When hexagonal InPbSi in P6₃/mmc is calculated with DFT (r2SCAN), the density of states within about 0.2 eV of the Fermi energy is 0.503 states/eV per atom.

We ran DFT (LDA) on trigonal Ge₂As₂O₅ in P3̄m1 (on the lattice of Ge2Sb2O5) (remark: doubtful) and found that its density of states within about 0.2 eV of the Fermi energy is 0.101 states/eV per atom.

When Co4Pt3Pd in Pmmm (at 16 GPa) is calculated with DFT-PBEsol, the density of states within about 0.2 eV of the Fermi energy is 1.059 states/eV per atom, the spin polarization near the Fermi level is -56.88 % and the max. atomic spin moment ms is 1.733 Bohr magnetons.

When rhombohedral Zr₃NbC₄ in R3̄m is calculated with revTPSS, the density of states within about 0.2 eV of the Fermi energy is 0.268 states/eV per atom.

We ran DFT-PBE on anti-CdI2-type Ti2O in P-3m1 and found that its density of states within about 0.2 eV of the Fermi energy is 0.367 states/eV per atom and its mean Fermi velocity ⟨vF⟩ is 3.755 10⁵ m/s.

When Ga4NP2As in Amm2 (at 8 GPa) is calculated with DFT-PBE, the density of states within about 0.2 eV of the Fermi energy is 0.079 states/eV per atom.

We ran DFT-PBE on Pb2Ir2O5 in P4/mmm and found that its density of states within about 0.2 eV of the Fermi energy is 0.603 states/eV per atom, its spin polarization near the Fermi level is -18.92 % and its max. atomic spin moment ms is 0.681 Bohr magnetons.

We ran DFT-PBEsol on rhombohedral CoNi₂Cu₂ in R3m (at 15 GPa) and found that its density of states within about 0.2 eV of the Fermi energy is 0.895 states/eV per atom, its spin polarization near the Fermi level is -50.56 % and its max. atomic spin moment ms is 1.531 Bohr magnetons.